Calculated properties

Q: What does PET-OMAD-S (machine-learned potential) give for TaWAl₆ in Cmmm, orthorhombic?
A: The formation energy referenced to the I4/mmm phases of TaAl₃ and WAl₃ is -4.516 meV per atom.